compound & symmetry & system & theory & remark & result \\
\hline
In$_4$O$_8$Si & #12 & (111) face & r²SCAN & - & specific surface energy 0.25 J m-2 \\
Ag$_2$Cu$_3$ & #83 & (121) face & RPBE & relaxed again to a volume 8% larger than its try's & DFT (RPBE) adsorption energy for H* -0.09 eV; RPBE E$_{ad}$(OH) 0.22 eV; E$_{ads}$(H) − E$_{ads}$(OH) (RPBE) -0.31 eV \\
Ca$_5$N$_6$Si$_2$ & #15 & - & r2SCAN+rVV10 & - & density 3.10 g cm⁻³; energy above the convex hull of competing phases -30 meV atom⁻¹; atomization energy per atom 5.21 eV atom⁻¹ \\
MgHgSi2As4 & I-4 & - & r2SCAN+rVV10 & - & computed E$_{gap}$ 1.18 eV \\